DFT results

monoclinic HfO₂(001) after fluorination, with 7.6 F atoms/nm² in bridge sites, surface Hf atom (bonded to 5 O and 2 F, and to O of the adsorbate; 1.4 Å below the adsorbate-free surface's top heavy atom) beside adsorbed atomic O, coverage 0.95 per nm² | r²SCAN on r²SCAN+rVV10 geometries (remark: one of several forms of this termination; the surface is metastable, as it has a lower form) | Bader atomic charge q(Hf) in the electronic ground state 2.68 e | Bader charge of Hf with the core hole (hole charge included) 2.84 e